DFT results

crystal  symmetry  system  method  remark  result
orthorhombic Sr2Rh2Pt  Immm  -  WC  -  N(E) within ~0.2 eV of EF 0.774 states/eV per atom
tetragonal K2TeBrCl5  I4mm  +2.4% uniaxial strain along [100]  DFT-HSE06  -  atomic volume 31.8 A^3/atom
rhombohedral Pb5SnZnSe7  R3m  -  DFT-r2SCAN  -  CBM effective mass 0.25 m0
orthorhombic Mg2AgAlS4  Ama2  -  SCAN0  -  computed E_gap 3.50 eV
monoclinic C4H3N3  Pc  +4.5% uniaxial strain along [001]  N12  doubtful  hole effective mass (harmonic mean over directions) 6.561 m0
trigonal Cs2RuF6  P-3m1  -  HSEsol  -  magnetization M 0.22 μB per atom
HfVS3Se  Pm  -  DFT (LDA)  -  N(E) within ~0.2 eV of EF 0.549 states/eV per atom; DOS spin polarization near EF 78.88 %; maximum site-projected spin moment 0.967 μ_B
monoclinic BeSn2ZnTe4  C2/m  -1% biaxial strain in the (001) plane  DFT-PBEsol  -  N(E) within ~0.2 eV of EF 0.286 states/eV per atom; strain energy 1.218 meV/atom; average in-plane normal stress (+ tensile, − compressive) -0.786 GPa
InBiSe2  R3m  -  r2SCAN+rVV10  -  atomic volume 29.2 A^3/atom
monoclinic Na2H2Te  C2/c  -  DFT-r2SCAN  -  atomic volume 20.0 A^3/atom
rhombohedral Ti7Ni6  R-3m  -0.75% biaxial strain in the (0001) plane  MEAM (force field)  -  strain energy 1.499 meV/atom; average in-plane normal stress (+ tensile, − compressive) -2.372 GPa
Bi2TaNbO8  P2/c  -  DFT-r2SCAN  -  computed E_gap 3.27 eV
Bi2O2Se  I4/mmm  +1.5% shear strain between [001] and [100]  LAK  -  strain energy -0.062 meV/atom; σ_shear -0.081 GPa
rhombohedral Ti3Nb3Pt2  R32  -  DFT-r2SCAN  -  R at 589 nm 69.60 %; optical constant n at 589 nm 3.362; 589 nm extinction coefficient 5.021; optical constant n at 193 nm 1.412; 193 nm extinction coefficient 2.566
monoclinic Sr2SnH8  C2/m  -  DFT-PBEsol  -  computed smallest valence-to-conduction band gap at the same k-point 2.390 eV
hexagonal Sc2N  P63mc  -  DFT-PBEsol  -  N(E) within ~0.2 eV of EF 0.811 states/eV per atom
tetragonal LaAu4Al3  P4/mmm  on the lattice of LaAu4Ga3  DFT-HSE06  doubtful  N(E) within ~0.2 eV of EF 0.453 states/eV per atom
rhombohedral Y2C3N6  R-3c  +1.2% biaxial strain in the (0001) plane  DFT-HSE06  -  atomic volume 16.5 A^3/atom
cubic ZrPdAuIn  F-43m  -1% biaxial strain in the (111) plane  r2SCAN-L  -  N(E) within ~0.2 eV of EF 0.446 states/eV per atom; mean Fermi velocity ⟨vF⟩ 5.718 10⁵ m/s; strain energy 3.504 meV/atom; average in-plane normal stress (+ tensile, − compressive) -2.357 GPa
cubic Ni3Sb  Pm-3m  -  PBEsol+DMFT  -  largest long-lived d-shell local moment in the paramagnetic state 0.097 μ_B; max. instantaneous d moment 0.982 μ_B; quasiparticle mass enhancement 1.498
monoclinic Cs2TiF2I4  C2/m  -  HSEsol  -  optical absorption threshold at 10 per micron 2.245 eV; R at 589 nm 16.48 %; optical constant n at 589 nm 2.363; 589 nm extinction coefficient 0.088; optical constant n at 193 nm 1.859; 193 nm extinction coefficient 0.438
LuMoO4  I41/amd  -  DFT-PBEsol  -  heat of formation -2.54 eV per atom
NaTbO2  I41/amd  -  DFT-PBEsol  -  maximum site-projected spin moment 5.800 μ_B
MoIr3Co2  C2/m  -  DFT-r2SCAN  -  magnetization M 0.52 μB per atom